Calculated properties

NbAuAl2 in P4/mmm, tetragonal by DFT (r2SCAN) -> wavenumber of the lowest-lying optical phonon at the Brillouin zone centre (negative if imaginary) 80.80 1/cm
ZrAu2 in I4/mmm, tetragonal, fixed NbAu2 cell by DFT (r2SCAN) -> wavenumber of the lowest-lying optical phonon at the Brillouin zone centre (negative if imaginary) 83.18 1/cm
diiron carbide (Fe2C) in I4/mcm, tetragonal, fixed Fe2B cell by DFT (r2SCAN) -> wavenumber of the lowest-lying optical phonon at the Brillouin zone centre (negative if imaginary) -420.0 1/cm
rutile-type ruthenium dioxide, +3% (110) biaxial strain by SevenNet-l3i5 (machine-learned potential) -> wavenumber of the lowest-lying optical phonon at the Brillouin zone centre (negative if imaginary) 132.5 1/cm
1T-HfSe2 in P-3m1 by r2SCAN+D3(BJ) -> wavenumber of the lowest-lying optical phonon at the Brillouin zone centre (negative if imaginary) 105.8 1/cm, lattice thermal conductivity (κxx + κyy + κzz)/3 at 300 K 8.970 W/(m K), κph(300 K) perpendicular to the c axis 12.43 W/(m K), κL,c(300 K) 2.057 W/(m K), orientation-averaged phonon thermal conductivity at 300 K for isotopically pure material 9.070 W/(m K)
CaAg3Ga2 in Cmmm by DFT (r2SCAN) -> wavenumber of the lowest-lying optical phonon at the Brillouin zone centre (negative if imaginary) 53.19 1/cm
LiAgAl2S4 in I-4, tetragonal, fixed LiAgAl2Se4 cell by DFT (PBEsol) -> wavenumber of the lowest-lying optical phonon at the Brillouin zone centre (negative if imaginary) 56.92 1/cm
skippenite (Bi2Se2Te) in R-3m, rhombohedral, [1-100], [11-20] shear strain component = +2.4% by HSE06+D3(BJ) -> wavenumber of the lowest-lying optical phonon at the Brillouin zone centre (negative if imaginary) 45.19 1/cm
ReFeB2 in Amm2, orthorhombic by hybrid DFT (HSE06) (remark: doubtful) -> wavenumber of the lowest-lying optical phonon at the Brillouin zone centre (negative if imaginary) 198.6 1/cm
mohite (dicopper tin trisulfide) by DFT (r2SCAN) -> wavenumber of the lowest-lying optical phonon at the Brillouin zone centre (negative if imaginary) 57.11 1/cm
CoFeO3 in R3c, on the lattice of TiFeO3 by SevenNet-0 (machine-learned potential) -> wavenumber of the lowest-lying optical phonon at the Brillouin zone centre (negative if imaginary) 53.98 1/cm
K2MgCdBi2 in P-4m2 by PET-OMAD-S (machine-learned potential) -> wavenumber of the lowest-lying optical phonon at the Brillouin zone centre (negative if imaginary) 39.77 1/cm
K2RuBr6 in Fm-3m by DFT (r2SCAN) (remark: doubtful: the run may have ended in a false, metastable or unconverged electronic or spin state) -> wavenumber of the lowest-lying optical phonon at the Brillouin zone centre (negative if imaginary) -115.9 1/cm
Fe2As2O7 in C2/m by CHGNet 0.3.0 (machine-learned potential) (remark: doubtful: it relaxed to a cell whose proportions differ from the given one's by over 8%) -> wavenumber of the lowest-lying optical phonon at the Brillouin zone centre (negative if imaginary) -71.01 1/cm
K2PdH2 in I4/mmm, tetragonal by DFT (LDA) -> wavenumber of the lowest-lying optical phonon at the Brillouin zone centre (negative if imaginary) 84.15 1/cm
MgPbF6 in R-3, rhombohedral by hybrid DFT (HSE06) -> wavenumber of the lowest-lying optical phonon at the Brillouin zone centre (negative if imaginary) 83.17 1/cm
VW in Fd-3m, cubic by hybrid DFT (HSE06) -> wavenumber of the lowest-lying optical phonon at the Brillouin zone centre (negative if imaginary) 195.9 1/cm
InGa3As2Sb2 in Amm2, orthorhombic, at 4 gigapascals by PET-OMAD-S (machine-learned potential) -> wavenumber of the lowest-lying optical phonon at the Brillouin zone centre (negative if imaginary) 29.64 1/cm
cubic pyrochlore calcium pyrotantalate, uniaxial strain ∥ [111]: -4.5%, transverse dimensions constant by DFT (PBEsol) -> wavenumber of the lowest-lying optical phonon at the Brillouin zone centre (negative if imaginary) 38.19 1/cm, average electronic part of the relative permittivity 4.976, zero-frequency electronic refractive index (directional average) 2.231, Δn (ne − no) -0.024
Rb2Na2MgZn3As4 in Fmm2 by PET-OMat-S+D3(BJ) (machine-learned potential) -> wavenumber of the lowest-lying optical phonon at the Brillouin zone centre (negative if imaginary) 68.52 1/cm
Sc2Ni2Si in Immm, orthorhombic by PET-OMat-S (machine-learned potential) -> wavenumber of the lowest-lying optical phonon at the Brillouin zone centre (negative if imaginary) 132.3 1/cm
KMgRhH6 in F-43m, cubic by MACE-MPA-0 (machine-learned potential) -> wavenumber of the lowest-lying optical phonon at the Brillouin zone centre (negative if imaginary) -309.1 1/cm
MgZnHfTiN4 in P2/m, monoclinic, biaxially strained by +2.4% in the (001) plane, cell otherwise fixed by DFT (r2SCAN) -> wavenumber of the lowest-lying optical phonon at the Brillouin zone centre (negative if imaginary) -248.9 1/cm
Pd2PtAl in P4/mmm by hybrid DFT (HSE06) -> wavenumber of the lowest-lying optical phonon at the Brillouin zone centre (negative if imaginary) 100.4 1/cm